Computed values

Within scalar-relativistic Hartree-Fock, a single gas-phase pair of neutral Co and Au atoms (lowest electronic state found, head-on collision, by centre-of-mass energy) (remark: not checked against measurements) is found to have a classical turning point at 1000 eV of 0.655 Å and a classical turning point at 3000 eV of 0.4785 Å.
a single gas-phase pair of neutral Ar and Sb atoms (lowest electronic state found, head-on collision, by centre-of-mass energy) was studied in scalar-relativistic ωB97M-V (remark: not checked against measurements), where its classical turning point at 1000 eV equals 0.596 Å and its classical turning point at 3000 eV equals 0.4013 Å.
Within scalar-relativistic LDA, an isolated pair of neutral Co and Y atoms (lowest electronic state found, head-on collision, by centre-of-mass energy) (remark: not checked against measurements) is found to have a classical turning point at 1 eV of 1.482 Å, a classical turning point at 3 eV of 1.442 Å, a classical turning point at 10 eV of 1.345 Å, a classical turning point at 30 eV of 1.197 Å, a classical turning point at 100 eV of 0.989 Å and a classical turning point at 300 eV of 0.793 Å.
Within scalar-relativistic Hartree-Fock, a single gas-phase pair of neutral Li and Sb atoms (lowest electronic state found, head-on collision, by centre-of-mass energy) (remark: not checked against measurements) is found to have a classical turning point at 1 eV of 1.998 Å, a classical turning point at 3 eV of 1.761 Å, a classical turning point at 10 eV of 1.399 Å, a classical turning point at 30 eV of 1.054 Å, a classical turning point at 100 eV of 0.768 Å and a classical turning point at 300 eV of 0.537 Å.
Within scalar-relativistic MP2, an isolated pair of neutral Sc and Mn atoms (lowest electronic state found, head-on collision, by centre-of-mass energy) (remark: not checked against measurements; less sure, as one determinant describes the pair poorly; far from CCSD(T), as second order isn't enough) is found to have a classical turning point at 1 eV of 1.358 Å and a classical turning point at 3 eV of 1.320 Å.
a single gas-phase pair of neutral Mn and Ta atoms (lowest electronic state found, head-on collision, by centre-of-mass energy) was studied in scalar-relativistic LDA (remark: not checked against measurements; lacks spin-orbit coupling, which matters here), where its classical turning point at 1 eV equals 1.471 Å, its classical turning point at 3 eV equals 1.435 Å, its classical turning point at 10 eV equals 1.349 Å, its classical turning point at 30 eV equals 1.217 Å and its classical turning point at 100 eV equals 1.023 Å.
a single gas-phase pair of neutral Cl and V atoms (lowest electronic state found, head-on collision, by centre-of-mass energy) was studied in scalar-relativistic ωB97M-V (remark: not checked against measurements), where its classical turning point at 1000 eV equals 0.4685 Å and its classical turning point at 3000 eV equals 0.3079 Å.
a single gas-phase pair of neutral S and I atoms (lowest electronic state found, head-on collision, by centre-of-mass energy) was studied in scalar-relativistic PBE0 (remark: not checked against measurements), where its classical turning point at 1 eV equals 1.846 Å, its classical turning point at 3 eV equals 1.768 Å, its classical turning point at 10 eV equals 1.612 Å, its classical turning point at 30 eV equals 1.402 Å, its classical turning point at 100 eV equals 1.112 Å and its classical turning point at 300 eV equals 0.832 Å.
a single gas-phase pair of neutral P and Ti atoms (lowest electronic state found, head-on collision, by centre-of-mass energy) was studied in scalar-relativistic PBE0 (remark: not checked against measurements), where its classical turning point at 1000 eV equals 0.4469 Å and its classical turning point at 3000 eV equals 0.2918 Å.
a single gas-phase pair of neutral Si and Tc atoms (lowest electronic state found, head-on collision, by centre-of-mass energy) was studied in scalar-relativistic ωB97M-V (remark: not checked against measurements), where its classical turning point at 1000 eV equals 0.522 Å and its classical turning point at 3000 eV equals 0.3518 Å.
a single gas-phase pair of neutral Co and Ni atoms (lowest electronic state found, head-on collision, by centre-of-mass energy) was studied in scalar-relativistic LDA (remark: not checked against measurements), where its classical turning point at 1 eV equals 1.487 Å, its classical turning point at 3 eV equals 1.430 Å, its classical turning point at 10 eV equals 1.306 Å, its classical turning point at 30 eV equals 1.138 Å, its classical turning point at 100 eV equals 0.926 Å and its classical turning point at 300 eV equals 0.719 Å.
Within scalar-relativistic Hartree-Fock, a single gas-phase pair of neutral F and Sc atoms (lowest electronic state found, head-on collision, by centre-of-mass energy) (remark: not checked against measurements) is found to have a classical turning point at 1 eV of 1.381 Å, a classical turning point at 3 eV of 1.327 Å, a classical turning point at 10 eV of 1.200 Å, a classical turning point at 30 eV of 1.006 Å, a classical turning point at 100 eV of 0.765 Å and a classical turning point at 300 eV of 0.574 Å.
Within scalar-relativistic MP2, a single gas-phase pair of neutral O and Sr atoms (lowest electronic state found, head-on collision, by centre-of-mass energy) (remark: not checked against measurements) is found to have a classical turning point at 1000 eV of 0.4274 Å and a classical turning point at 3000 eV of 0.2774 Å.
Within scalar-relativistic PBE0, a single gas-phase pair of neutral Co and Zn atoms (lowest electronic state found, head-on collision, by centre-of-mass energy) (remark: not checked against measurements) is found to have a classical turning point at 1 eV of 1.902 Å, a classical turning point at 3 eV of 1.729 Å, a classical turning point at 10 eV of 1.485 Å, a classical turning point at 30 eV of 1.238 Å, a classical turning point at 100 eV of 0.976 Å and a classical turning point at 300 eV of 0.753 Å.
Within scalar-relativistic PBE0, a single gas-phase pair of neutral Ti and Ba atoms (lowest electronic state found, head-on collision, by centre-of-mass energy) (remark: not checked against measurements) is found to have a classical turning point at 1 eV of 2.143 Å, a classical turning point at 3 eV of 1.967 Å, a classical turning point at 10 eV of 1.704 Å, a classical turning point at 30 eV of 1.438 Å, a classical turning point at 100 eV of 1.135 Å and a classical turning point at 300 eV of 0.870 Å.
a single gas-phase pair of neutral Fe and Cd atoms (lowest electronic state found, head-on collision, by centre-of-mass energy) was studied in scalar-relativistic MP2 (remark: not checked against measurements), where its classical turning point at 3000 eV equals 0.4333 Å.